PBEsol gives Sb migration by the interstitial mechanism in BN (F-43m) (path: the lowest for long-range travel, charge +3) (remark: depends on the cell's size; a rival form or path lies close; not checked against measurements) a lowest principal value of the saddle's elastic dipole less the ground state's orientation average (positive if it expands the crystal) of -10.6 eV, a middle principal value of the saddle's elastic dipole less the ground state's orientation average (positive if it expands the crystal) of 8.2 eV and a highest principal value of the saddle's elastic dipole less the ground state's orientation average (positive if it expands the crystal) of 46.9 eV.
HSE06 ΔSCF on r2SCAN+rVV10 geometries predicts that a C atom (in a molecule with no bond to the surface; bonded to 3 H and Si; one of 3 alike) of intact adsorbed SiMe3(OH) on amorphous SiO<sub>2</sub> surface at a coverage of 4.1 OH per nm² (adsorbate coverage of 0.69 per nm²) (remark: its lab check passed, but had no case like this; one small patch, and a learned potential made the glass; the surface is metastable, as it has a lower form) has a core-level C 1s binding energy (from the vacuum level of the adsorbate-free surface, calibrated to one measured line) of 289.45 eV.